Computed values

r2SCAN+U run on orthorhombic UMo₂O₈ (space group Pban) finished: electron density of states mass = 8.2 m_e, effective density of conduction states at 300 K = 5.9e+20 per cm³, distance to the next conduction band of its spin = 0.00 eV, hole mass = 2.5 m_e, hole density of states mass = 8.3 m_e, effective density of valence states at 300 K = 6e+20 per cm³
r2SCAN+U+rVV10 shifted to the HSE06 gap run on CsCrSn2Br8 (space group P-1) finished: refractive index at long wavelengths = 2.10, electronic permittivity = 4.40, refractive index at 589 nm = 2.21, birefringence at long wavelengths = 0.088, birefringence at 589 nm = 0.103, onset of direct absorption at 1 per μm = 2.56 eV
r2SCAN+rVV10 run on GaTh4Se3 (space group Pm-3m) finished: volume = 27 Å³/atom
r2SCAN run on tetragonal ZrNi₉Zn₂ (space group P4/mmm) finished: magnetic moment = 0.2 μB/atom
r2SCAN run on rhombohedral ScCuAu₄Al₂ (space group R3̄m) finished: quadrupole coupling size (Al) = 5.01 MHz, highest NQR line (Al) = 1.50 MHz
r2SCAN run on monoclinic Ag₅Al (space group P2/m) finished: nearest neighbours (Ag–Al) = 2.77 Å, nearest neighbours (Ag–Ag) = 2.84 Å
r2SCAN+rVV10 run on Pb2Cu2Cl7 (space group C2/m) finished: sizes of spin moments (with spin-orbit coupling, Cu) = 0.35 μB, net spin moment (with spin-orbit coupling) = 0.99 μB per formula unit
r2SCAN run on tetragonal MnCo₂Ru (space group P4/mmm) finished: mean interband ε2 from 800 to 2500 nm = 43
r2SCAN run on monoclinic NaBN₂H₆ (space group P2₁/c) finished: elastic constant (C44) = 14.0 GPa, elastic constant (C55) = 10.5 GPa, elastic constant (C66) = 7.5 GPa, elastic constant (C15) = 2.1 GPa, elastic constant (C25) = -2.9 GPa, elastic constant (C35) = -7.5 GPa
r2SCAN run on cubic MnFeIrGa (space group F4̄3m) finished: mean Bader basin volume (Mn) = 10.2 Å³, mean Bader basin volume (Fe) = 11.7 Å³, mean Bader basin volume (Ir) = 19.8 Å³, mean Bader basin volume (Ga) = 11.4 Å³
r2SCAN+U run on monoclinic CoGa₂GeO₆ (space group C2/c) finished: mean Bader charge (Co) = 1.42 e, mean Bader charge (Ga) = 1.95 e, mean Bader charge (Ge) = 2.57 e, mean Bader charge (O) = -1.31 e
r2SCAN run on trigonal Pd₂Ga₃ (space group P3̄m1) finished: mean Bader basin volume (Pd) = 18.3 Å³, mean Bader basin volume (Ga) = 14.8 Å³
r2SCAN+U run on tetragonal BaFeSi₄O₁₀ (space group P4/nmm) finished: hole mass (in the ab plane) = 32 m_e
r2SCAN run on Hf4Fe3Ir (space group Pmmm) finished: elastic constant (C44) = 102 GPa, elastic constant (C55) = 69.9 GPa, elastic constant (C66) = 70.3 GPa
r2SCAN run on rhombohedral In₂Ta₂NbS₆ (space group R32) finished: nearest neighbours (Ta–S) = 2.47 Å, nearest neighbours (Nb–S) = 2.50 Å, nearest neighbours (In–S) = 2.84 Å
r2SCAN+rVV10 run on monoclinic Sr₂Hf₃S₈ (space group C2/m) finished: elastic constant (C11) = 89.7 GPa, elastic constant (C12) = 28.8 GPa, elastic constant (C13) = 44.5 GPa, elastic constant (C22) = 94.7 GPa, elastic constant (C23) = 49.7 GPa, elastic constant (C33) = 103 GPa